{"formula": "HfZrTi2Ni4Ge4", "sg": "Pm", "case": "+3.38% shear strain between [010] and [001]", "xc": "r2SCAN+rVV10", "E_strain [meV atom⁻¹]": 5.203, "shear stress [GPa]": 3.161}